When inverse perovskite AlSc3C is calculated with HISS, the average volume per atom is 18.1 Å³/atom. When CdFeBa2 in R3m is calculated with HSE06, the magnetic moment is 0.00 μ_B/atom. When SrNa2SbF in P4/mmm is calculated with r²SCANh, the theoretical minimum direct band gap is 1.885 eV. When MgCaK2As2 in P-4m2 is calculated with HSE06, the elastic modulus C33 is 43.53 GPa, the elastic modulus C44 is 11.04 GPa, the ν_VRH is 0.253, the polycrystalline longitudinal sound velocity is 4.221 km s⁻¹, the S-wave velocity of the polycrystalline material is 2.427 km s⁻¹ and the Debye characteristic temperature from elastic data is 258.2 K.